Calculated properties

Q: What does r2SCAN on HSE06 geometries give for B replacing Ga complexed with In replacing Ga in wurtzite gallium nitride [P6_3mc] (charge +1, spin 1/2, about C1 symmetry, nucleus: In with 4 N at 2.09 to 2.16 Å, part of the defect, 3.83 Å from the atom with the most spin)?
A: The ¹¹⁵In nuclear quadrupole coupling constant is 85.2 MHz and the spin density integrated over the atom's Voronoi cell is 0.000 electrons.

Task: estimate the PBEsol ΔSCF on r2SCAN geometries result for C on S's site next to P on S's site in 2H-MoS2 [P63/mmc] (2H polytype, at the measured lattice, charge -1, atom: C with 3 Mo at 2.01 Å and 1 P at 2.10 Å, part of the defect) (remark: such values missed their lab check).
Answer: C 1s core-level binding energy shift relative to substitutional C on the S site in charge state -2 1.66 eV

Q: What does r2SCAN+rVV10 give for the band of the Ge-Si stretch of Si bonded to three C and Ge (mixed with the motion of the slab's own bonds; one mode per cell) at the reacting site after the step SiMe3(NMe2) → SiMe3* + NMe2* on clean germanium (100) surface with p(2×2) dimer buckling (1.3 nm² cell) (remark: not checked against measurements; the product may have lower forms)?
A: The IR intensity per cell with the field normal to the surface is 1.7 km/mol.

Task: estimate the r2SCAN ΔSCF on r2SCAN+rVV10 geometries result for a surface Al atom (bonded to 3 O, and to O of the adsorbate; 0.3 Å above the adsorbate-free surface's top heavy atom; one of 3 alike) beside intact adsorbed Ti(OMe)4 on bare α-Al2O3 (0001) substrate (coverage 0.73 per nm²) (remark: its lab check passed, but had no case like this; its calibration, in a metal, may not carry over).
Answer: BE(Al 2p3/2) relative to E_vac of the surface prior to adsorption (single-line experimental calibration) 78.55 eV